Calculated properties

With r²SCAN, we obtain for MgRu5 (Pbcm) (no spin) an average volume per atom of 14.9 Å³ per atom.
Calculations on Ca4TiO5 (C2/m) with r²SCAN yield an average volume per atom of 13.9 Å³ per atom.
Calculations on RbN (C2/m) with r2SCAN+rVV10 yield an average volume per atom of 35.6 Å³ per atom.
With r2SCAN+rVV10, we obtain for ZrNbMoS5 (Cmc21) an average volume per atom of 19.2 Å³ per atom.
With r2SCAN+rVV10, we obtain for Sc₃BSe₆ (Pnma) an average volume per atom of 22.9 Å³ per atom.
With r2SCAN+rVV10, we obtain for BiRuF7 (P1) an average volume per atom of 13.2 Å³ per atom.
Calculations on MoCrB4 (R-3m) with r²SCAN yield an average volume per atom of 8.5 Å³ per atom.
Calculations on Sr₃Al₅P (P6̄2m) with r²SCAN yield an average volume per atom of 25.0 Å³ per atom.